DFT results

Task: estimate the LAK on r2SCAN geometries result for an O atom (bonded to 2 In, 1 Ga and 1 Zn; 2.69 Å from the defect) at interstitial H (charge -1; as H on metal; nearest metals Zn at 1.7 Å, In at 2.0 Å, In at 3.0 Å, Zn at 3.1 Å and In at 3.5 Å) in amorphous mixed oxide of indium, gallium and zinc in the atomic proportions 5:1:3 (remark: such values missed their lab check; a learned potential made the glass; usually not the lowest form at this charge; the sign means little, as η is near 1).
Answer: ¹⁷O quadrupole coupling constant (C_Q) 2.28 MHz

Q: What does LAK on r2SCAN geometries give for an O atom (bonded to 1 In, 1 Ga and 1 Zn; 3.51 Å from the defect) at an O vacancy (charge +2; the missing O was bonded to 2 In and 1 Ga; nearest metals In at 2.3 Å, In at 2.5 Å, Ga at 3.0 Å, In at 3.2 Å and Ga at 3.4 Å) in amorphous InGaZnO4 (remark: such values missed their lab check; a learned potential made the glass)?
A: The ¹⁷O quadrupole coupling constant (C_Q) is 4.66 MHz.

Task: estimate the HSE06 on r2SCAN+rVV10 geometries result for zinc blende Al0.67Sc0.33N with P on 8.33% of the anion sites (stress-free, one quasi-random Al32Sc16P4N44 cell) (remark: not checked against measurements).
Answer: E − Ewz 105.8 meV per formula unit

Q: What does LAK ΔSCF on r2SCAN geometries give for an O atom (of a hydroxyl; neighbours Zn at 1.99 Å (which has 4 O), Zn at 2.03 Å (4 O), Zn at 2.09 Å (4 O); H at 0.967 Å; 0.97 Å from the defect) at interstitial H (charge +1; as a hydroxyl; nearest metals Zn at 2.5 Å, Zn at 2.5 Å, Zn at 2.5 Å, Ga at 3.2 Å and Ga at 3.2 Å) in amorphous mixed oxide of indium, gallium and zinc in the atomic proportions 1:2:1 (remark: a learned potential made the glass; without the cell's charged background, about 0.2 eV higher per unit of positive charge)?
A: The O 1s core-level shift (CLS) from the mean O binding energy in the pristine film is 1.80 eV.

Q: What does ωB97M-V//ωB97X-D3(BJ) give for the gas-phase dissociative ionization e⁻ + IrCp(thf) → Ir(thf) + Cp⁺ + 2 e⁻ (thf: tetrahydrofuran) (remark: not checked against measurements; includes a large, rough spin-orbit shift; a ground state's spin is unsure)?
A: The thermochemical threshold at 0 K is 11.86 eV.

Q: What does DFT (LDA) give for Ti-doped t-Hf₀.₅Zr₀.₅O₂ (P42/nmc, 6.25% Ti on cation sites) (lattice-matched to the polar phase's (111) plane under -3% biaxial strain, own minimum-energy orientation, cation disorder from a single Hf₁₅Zr₁₅Ti₂O₆₄ SQS) (remark: the same calculation in r2SCAN+rVV10 missed its lab check; the tetragonal cell is distorted, and is tetragonal only on average)?
A: The film energy relative to the polar orthorhombic phase (Pca2_1) film is -32.8 meV per formula unit.

Q: What does DD-PBE0 on HSE06 geometries give for interstitial O next to interstitial O in α-Al2O3 (space group R-3c) (charge +2, spin 1, about C1 symmetry, nucleus: O with 1 O at 1.38 Å and 2 Al at 1.83 to 1.87 Å, 3.19 Å from the atom with the most spin)?
A: The ¹⁷O isotropic hyperfine coupling constant is -1.11 MHz, the anisotropic ¹⁷O hyperfine coupling constant b (A∥ = a + 2b) is -6.41 MHz, the CQ(¹⁷O) is -19.1 MHz and the net spin within the atom's Voronoi cell is 0.040 electrons.

Q: What does rev-vdW-DF2//r2SCAN+rVV10 give for the reaction Hf(NEtMe)4 → Hf(NEtMe)3* + NEtMe* (Hf(NEtMe)4 = tetrakis(ethylmethylamido)hafnium) at a full inhibitor layer of acetic acid (bound by AcOH → C2H3O2* + ½ H2; 7.4 per nm²), less one molecule per cell, on pristine W(110) (supercell area of 1.48 nm²) (remark: not checked against measurements; from a constrained structure, not a true saddle; the inhibitors move aside, over an unknown barrier)?
A: The ETS − E(separated reactants) is 4.76 eV, the activation energy from the adsorbed state is 5.25 eV and the ΔETS, inhibited minus uninhibited surface, each at its best site is 7.47 eV.